- clean rutile SnO2(110) surface, etch step F2(g) → F (on 1 O) + F (on 1 Sn) (F2 breaking its F-F bond), 1.29 nm² cell: r2SCAN+rVV10 (remark: sensitive to the slab's thickness; charges from the smooth valence density) Σq_Bader (gas-derived atoms, products adsorbed) -0.86 e
- pristine wurtzite ZnO(10-10), etch step SOCl2(g) → Cl (on 2 Zn) + SOCl (on 1 O and 1 Zn), with the surface's Zn-O formed, and Zn-O parted (SOCl2 breaking its S-Cl bond), 1.34 nm² cell: r2SCAN+rVV10 (remark: a lower product lies off this path; charges from the smooth valence density) Σq_Bader (gas-derived atoms, products adsorbed) -0.05 e
- diamond(100)-(2×1), with one H on each dimer atom, etch step (*C)2(*CH)CH + HF(g) → (*C)2CHF + *CH2 (HF breaking the C-C dimer bond), 1.01 nm² cell: r2SCAN+rVV10 (remark: charges from the smooth valence density) summed Bader partial charge of the atoms supplied by the gas (transition state) -0.57 e, Σq_Bader (gas-derived atoms, products adsorbed) -0.56 e
- clean InP(110) surface, reaction In(CH3)3(g) → In(CH3)2* + CH3* (dissociative adsorption; In(CH3)2 goes to the P atom and CH3 to the In atom) at two top atoms that face each other across a trough (bare In and bare P), 1.47 nm² cell: r2SCAN+rVV10 (remark: the saddle covers only a later part of the step; the saddle may be that of another motion; charges from the smooth valence density) total Bader charge of the incoming gas-phase atoms at the transition state 0.07 e